r2SCAN+rVV10 gives Re_2 supported on single-layer h-BN (not reacted with the substrate) (remark: this method missed its lab check; the flat form may be barely stable, or a saddle) an energy change on going from the flat-lying to the heaped or upright form of -0.17 eV. r2SCAN+rVV10 predicts that the band of the Hf-Cl stretch of Cl bonded to Hf (2 modes per cell) at the reacting site after the step O-H* + HfCl4 → O-HfCl3* + HCl on (101) face of α-cristobalite SiO2 bearing 2.4 –OSi(CH3)3 and 2.4 –OH groups per square nanometer (1.6 nm² supercell) (remark: such values missed their lab check in r2SCAN+rVV10; one of several forms of this termination; the product may have lower forms; less sure, as it couples to atoms that were held) has an intensity-weighted band centre (harmonic) of 385 cm-1 and a ν̃_harm with H replaced by ²H of 385 cm-1. TASK on r2SCAN+rVV10 geometries predicts that P-3m1 HfS2 doped with 6.2×10^20 cm^-3 Ta on Hf sites (4.17% substitution) (3D bulk layered phase, charge-neutral ordered dopants, undoped r2SCAN+rVV10 cell, -3m dopant site, no spin-orbit) (remark: not checked against measurements; another form is close in energy, and other methods may prefer it; one dopant per cell can't show mixed charge states) has a no. of free carriers per dopant (host conduction or valence band) of 0.00. r²SCAN gives S interstitial migration in orthorhombic Ni2Si (space group Pnma, #62) (at the energy maximum along the 3D migration pathway, 5 Ni and 2 Si around S, host Ni pushed off regular sites) a closest S-Ni contact of 2.01 Å, a closest S-Si contact of 2.12 Å, a distance from S to the nearest ideal Ni lattice site (vacant) of 1.32 Å and a sulfur hopping distance of 2.23 Å. r2SCAN-D4//ωB97X-D3(BJ) gives PtF(CH3COCHCOCH3) + e⁻ → PtF⁺ + CH3COCHCOCH3 + 2 e⁻, gas phase (acac: acetylacetonato) (remark: not checked against measurements; includes a large, rough spin-orbit shift; a ground state's spin is unsure) a thermochemical threshold E_th(0 K) of 13.97 eV. HSE06 gives the Ga–vacancy complex (Ga_Mg–V_Mg) in cubic MgO (space group Fm-3m, #225) (charge 0, spin 1/2, about Cs symmetry, nucleus: O with 5 Mg at 2.00 to 2.05 Å, 3.05 Å from the atom with the most spin) (remark: HSE06, which gave the structure, may spread the hole too far) a ¹⁷O HFC principal value A_ii (lowest in magnitude) of 2.53 MHz, an oxygen-17 hyperfine interaction tensor eigenvalue with the middle absolute value of 2.54 MHz, an oxygen-17 hyperfine interaction tensor eigenvalue farthest from zero of -15.5 MHz and a core-polarization contribution to the ¹⁷O isotropic hyperfine coupling constant of 4.90 MHz. transition-state theory on r2SCAN+rVV10 gives the reaction Si-H + H2S → Si-SH + H2 of one molecule with one Si-H bond in a-SiC:H with 42 at.% H (modeled as Si40C44H60) (attack at Si bearing 1 H and 3 C, leaving H attached to 1 Si, one 1.51 Å bond chosen as representative) (remark: not checked against measurements; the glass is a bond-switching model; no tunnelling or back reaction) a common logarithm of the preexponential factor A in s⁻¹ (T = 25 °C, zero-point contribution included) of 14.0, an intrinsic rate constant at 400 °C with the molecule in place at the bond (log10 of the value in s⁻¹) of -5.3, a lg r at 400 °C (reaction frequency r per bond in s⁻¹, gas uptake equilibrated at 1 bar) of -14.7, a common logarithm of the preexponential factor A in s⁻¹ (T = 400 °C, zero-point contribution included) of 13.3, an intrinsic rate constant at 900 °C with the molecule in place at the bond (log10 of the value in s⁻¹) of 2.5 and a lg r at 900 °C (reaction frequency r per bond in s⁻¹, gas uptake equilibrated at 1 bar) of -6.0. r2SCAN+rVV10 predicts that the band of the symmetric Mo-O stretch of O bonded to Cu and Mo (one mode per cell) at the reacting site after the step MoO2Cl2 → MoO2Cl* + Cl* on Cu(111) (clean) (0.9 nm² supercell) (remark: such values missed their lab check in r2SCAN+rVV10; the product may have lower forms) has a vibrational frequency in the harmonic approximation of 883 cm-1. RPBE//r2SCAN+rVV10 gives the etch step *RuF3 + *F → RuF4(g) (the Ru is an adatom, and takes F from the terrace) on (110) surface of RuAl with 4.0 terrace F per nm² (surface unit cell of 1.00 nm²) (remark: not checked against measurements; its electronic state is in doubt; r2SCAN+rVV10's magnetism here may be an artefact) a barrier height of 1.14 eV and a reverse barrier from an intermediate of 0.10 eV. HSE06 predicts that the B–Li complex (B_Al–Li_Al) in wurtzite AlN (space group P63mc, #186) (charge 0, spin 1, about C1 symmetry, nucleus: N with 3 Al at 1.89 to 1.90 Å and 1 Li at 2.27 Å, 3.46 Å from the atom with the most spin) has a ¹⁴N A-tensor eigenvalue of smallest magnitude of -6.25 MHz, a ¹⁴N principal hyperfine coupling constant (middle by magnitude) of -6.68 MHz, a ¹⁴N hyperfine A-tensor eigenvalue with the largest absolute value of 44.2 MHz and a core spin-polarisation contribution to the ¹⁴N Fermi contact term of -16.8 MHz. LAK on r2SCAN geometries gives an O atom (bonded to 3 Ga; 2.48 Å from the defect) at interstitial H (charge +1; as a hydroxyl; nearest metals Ga at 2.3 Å, Ga at 2.4 Å, In at 2.8 Å, Ga at 3.0 Å and Ga at 3.0 Å) in amorphous In-Ga mixed oxide with a molar In-to-Ga ratio of 1:2 (remark: such values missed their lab check; a learned potential made the glass; the sign means little, as η is near 1) a ¹⁷O quadrupole coupling C_Q (eQV_zz/h) of 5.00 MHz. HSE06 gives the C–Zn complex (C_Al–Zn_Al) in α-Al2O3 (space group R-3c, #167) (charge +2, spin 1, about C1 symmetry, nucleus: O with 3 Al at 1.86 to 2.06 Å, 2.73 Å from the atom with the most spin) an isotropic hyperfine parameter a for ¹⁷O of -24.9 MHz, a ¹⁷O anisotropic HFCC A_aniso (A∥ = A_iso + 2A_aniso) of -59.1 MHz, a ¹⁷O NQCC of -12.3 MHz, a quadrupole asymmetry parameter of 0.22, a net spin within the atom's Voronoi cell of 0.759 electrons and a s-orbital spin population in the atom's PAW sphere of 0.012 electrons. HSE06 on r2SCAN+rVV10 geometries predicts that a free-standing (111) film of 2 cation layers cut from polar orthorhombic (Pca21) HfO2 (polar axis c, with 4 × (O replaced by 2 F) on each face per 45 Å² cell) (remark: not checked against measurements; it may have no barrier to the lower form; only metastable) has a vacuum level difference between the polar faces (positive minus negative) of -0.45 eV and an ionisation energy change ΔIE from the bare film (bulk band-edge reference, two-face average) of 2.88 eV. r²SCAN gives an In atom (bonded to 6 O; 3.89 Å from the defect) at an O vacancy (charge 0; the missing O was bonded to 2 In, 1 Ga and 1 Zn; nearest metals Zn at 1.7 Å, Ga at 1.7 Å, In at 2.4 Å, In at 2.4 Å and Ga at 3.3 Å) in amorphous In-Ga-Zn oxide (In:Ga:Zn = 4:1:1) (remark: not checked against measurements; a learned potential made the glass; with the core hole its sign may differ) an initial-state In 1s core-level shift (CLS) from the mean In binding energy in the defect-free film of -0.18 eV and an initial-state In 1s core-level shift (CLS) from the same atom's binding energy in the pristine structure of -0.02 eV. ωB97X-D3(BJ) gives the TS for the homogeneous vapor-phase exchange of ligands that converts Ta(CH3)3Cl2 and GeH4 into TaH(CH3)2Cl2 and GeH3CH3 (singlet reaction channel) a forming Ge–C bond length of 2.28 Å and a Mayer bond order of the forming Ge-C bond of 0.50. r2SCAN with half a core hole gives an O atom (neighbours Ga at 1.84 Å (which has 5 O), Ga at 1.85 Å (4 O), Ga at 1.86 Å (4 O)) in amorphous Ga-Zn mixed oxide with a molar Ga-to-Zn ratio of 2:1 (melt-quench model no. 3, without defects, 1 eV smearing, energy calibration from the experimental ZnO peak position) (remark: such values missed their lab check; a learned potential made the glass) an onset energy of the oxygen K-edge NEXAFS spectrum at the 0.25 Mb level of 533.73 eV, a center of gravity of the O K-edge absorption from 528 to 548 eV of 539.40 eV, a photon energy of the 1st of 3 absorption maxima at the oxygen K edge of 537.1 eV, an O K-edge photoabsorption peak location (no. 2 of 3) of 539.1 eV and an O K-edge absorption peak energy (3rd of 3 peaks) of 544.3 eV. r²SCAN gives an O atom (bonded to 2 In and 1 Ga; 2.51 Å from the defect) at interstitial H (charge -1; as a hydroxyl; nearest metals In at 2.5 Å, Ga at 2.7 Å, In at 2.8 Å, In at 2.8 Å and In at 3.1 Å) in amorphous In-Ga oxide (In:Ga = 3:1) (remark: such values missed their lab check; a learned potential made the glass; metals trap two of the electrons, and in HSE06 such forms are almost never as stable as charge +1) a ¹⁷O quadrupole coupling C_Q (eQV_zz/h) of 6.02 MHz and a η (EFG) of 0.10. B2GP-PLYP-D3(BJ)//ωB97X-D3(BJ) predicts that the gas-phase ion-pair formation e⁻ + MnCp(CO)2(CNMe) → MnCp(CO)(CNMe)⁻ + CO⁺ + e⁻ (CNMe: methyl isocyanide) (remark: not checked against measurements; the double hybrid and the other functionals disagree) has a thermochemical threshold E_th(0 K) of 16.72 eV. G0W0@ωB97X-D3(BJ)//ωB97X-D3(BJ) gives gaseous SbCl3(SMe2) (name: trichloro(dimethyl sulfide)antimony) (remark: not checked against measurements) a negative of the energy of occupied level 2 relative to vacuum, counted from the highest, degenerate levels grouped of 10.5 eV, a negative of the energy of occupied level 3 relative to vacuum, counted from the highest, degenerate levels grouped of 11.0 eV, a negative of the energy of occupied level 4 relative to vacuum, counted from the highest, degenerate levels grouped of 11.5 eV, a negative of the energy of occupied level 5 relative to vacuum, counted from the highest, degenerate levels grouped of 11.9 eV, a negative of the energy of occupied level 6 relative to vacuum, counted from the highest, degenerate levels grouped of 12.9 eV and a negative of the energy of occupied level 7 relative to vacuum, counted from the highest, degenerate levels grouped of 13.5 eV. r²SCAN predicts that Zr in an interstitial position (Zr_i) in alpha-quartz GeO2 (most stable configuration on the diffusion path) (remark: not checked against measurements) has a lowest of the three principal elastic dipole components, charge +2, Fermi level pinned to the VBM (positive = lattice dilation) of 2.0 eV, an intermediate principal double-force moment of the defect (elastic dipole, positive = expansive), charge +2, Fermi level at the top of the valence band of 4.9 eV and a largest eigenvalue of the defect force-dipole tensor at charge +2, with the Fermi level at the valence band edge (positive when the defect expands the lattice) of 11.7 eV. PBEsol on r2SCAN geometries predicts that substitutional phosphorus on an tantalum site in a-Ta50C25N25 (averaged over sites) (remark: not checked against measurements; a learned potential made the glass) has an E_sub (vs. bulk P and bulk Ta) of 2.20 eV. r2SCAN+rVV10 gives polar orthorhombic (Pca21) ZrO2 with Ga on 12.5% of the cation sites and compensating vacancies on 3.12% of the O sites (clamped to the polar phase's (001) plane at 0% biaxial strain, in its own lowest orientation, one quasi-random Zr28Ga4O62 cell) (remark: the best-oriented polar phase is strongly distorted) a Bader charge of Ga (average) of 2.00 e, a Bader charge of Zr (average) of 2.68 e and a Bader charge of O (average) of -1.34 e. r²SCAN predicts that the F–Sn complex (F_O–Sn_Ga) in β-Ga2O3 (space group C2/m, #12) (q = 0, sites: O (3 Ga at 1.84–1.94 Å) and Ga (6 O at 1.94–2.07 Å)) has a Bader atomic charge at a single Ga site (distance to defect centre: 2.2 Å) of 1.86 e, a Bader atomic charge at a single Ga site (distance to defect centre: 2.3 Å) of 2.00 e, a Bader atomic charge at a single O site (distance to defect centre: 2.4 Å) of -1.31 e, a Bader atomic charge at a single O site (distance to defect centre: 2.6 Å) of -1.31 e, a ⟨q_Bader⟩ over 2 O atoms at 2.9 Å from the defect centre of -1.31 e and a ⟨q_Bader⟩ over 3 O atoms at 3.0 Å from the defect centre of -1.30 e. PBE0-D3(BJ) on r2SCAN+rVV10 geometries gives the reaction Ge-Se + NH3 → Ge-NH2 + H-Se of one molecule with one Ge-Se bond in non-crystalline GeSe2 (attack at the Ge of one GeSe4 unit, 2.4 Å bond taken as typical, leaving Se shared by 2 Ge with a bridging angle of 101°) (remark: barely checked against measurements; a learned potential made the glass; probably about 0.2 eV too low, to judge by coupled cluster on molecules; the highest of 2 saddles; a higher saddle may lie on the way) an energy of the activated complex relative to the free gas and the bare glass of 1.47 eV and an activation barrier ΔE‡ referenced to the molecule's most stable precursor state at the bond of 1.03 eV. r2SCAN+rVV10 predicts that an unsupported ultrathin film of rutile-phase SnO2 (P42/mnm) consisting of 6 cation planes parallel to (110) (2×1 cell, bare, 1 Ge_Sn per 43 Å² cell, dopants in the second cation layer) (remark: not checked against measurements) has an average ECN of Ge of 6.0, an average length of the bonds formed by germanium of 1.939 Å, a mean Ge Bader charge of 2.53 e and a bond-vector change averaged over bonds far from the dopants of 0.01 Å. ωB97M-V/SMD//B3LYP-D4 gives the wet chemical oxidation of the Ge-Sn bond in GeSn (cluster model GeF3-SnH3) by HO2⁻ in water (stepwise oxidation mechanism, 3 additional explicit waters, etchant concentration 1 mol/L) (remark: this method missed its lab check; no saddle was found, so a constrained structure stands in for it) an electronic energy change from the separated reactants to the first transition state (forming the Ge-O bond) of 5.0 kJ mol⁻¹ and a ΔE‡_elec (separated reactants → TS2, Ge–O bond formation) of -40.6 kJ mol⁻¹. r²SCAN gives an O atom (bonded to 2 Ga and 1 Zn at 1.83 to 1.91 Å) in amorphous Ga-Zn mixed oxide with a molar Ga-to-Zn ratio of 1:2 (quenched, defect-free, sample ID 5) (remark: such values missed their lab check; a learned potential made the glass) a ¹⁷O quadrupole coupling C_Q (eQV_zz/h) of 5.83 MHz and a η (EFG) of 0.35. r2SCAN ΔSCF gives the nearest metal to an H on metal at an O vacancy holding two H (charge +2) in amorphous Ga-Zn oxide (Ga:Zn = 1:5) (remark: not checked against measurements; a learned potential made the glass; without the cell's charged background, about 0.2 eV higher per unit of positive charge; some sites include a lasting rearrangement of the glass) a Ga 2p BE shift vs. the defect-free film's Ga mean (average of 4 Ga sites) of 0.30 eV, a lowest Ga 2p binding energy shift among 4 Ga sites with respect to the Ga average in the defect-free film of 0.13 eV and a Ga 2p core-level binding energy shift relative to the Ga average in the defect-free film (maximum over 4 sites where the atom is Ga) of 0.45 eV. r2SCAN+rVV10 with HSE06 band edges predicts that Cu in an interstitial position (Cu_i) in galena (PbS) (space group Fm-3m, #225) (remark: a lower state may be missing; this method missed its lab check) has a highest thermodynamically stable charge state of 1 e and a lowest stable defect charge state of 0.00 e. BEEF-vdW on rescaled rev-vdW-DF2 geometries gives outward diffusion of H at the Si-terminated ZrSi2(021) surface (axes c < a < b, 1.6 H atoms/nm², from its most stable site 2.58 to 5.16 Å deep to that up to 2.58 Å deep) (remark: not checked against measurements) an overall activation barrier E_a (not ZPE-corrected) of 0.23 eV. ωB97X-D3(BJ) predicts that the gas-phase protolysis Ni(CH2CHCH2)Cp + CH3C(O)OH → Ni(CH3C(O)O)Cp + CH3CHCH2 has a molar reaction entropy Δ_rS at T = 298 K and p = 1 bar of 38.6 J/(mol K) and a vibrational zero-point term in Δ_rH of -5.7 kJ mol⁻¹. r²SCAN predicts that an O atom (bonded to 1 In, 1 Ga and 1 Zn; 3.72 Å from the defect) at an O vacancy (charge 0; the missing O was bonded to 2 In and 1 Ga; nearest metals Ga at 1.5 Å, In at 1.7 Å, In at 2.2 Å, Ga at 3.3 Å and Ga at 3.5 Å) in a-In–Ga–Zn–O with cation ratio In:Ga:Zn = 1:1:2 (remark: such values missed their lab check; a learned potential made the glass) has a ¹⁷O quadrupole coupling C_Q (eQV_zz/h) of 3.83 MHz and a η (EFG) of 0.42.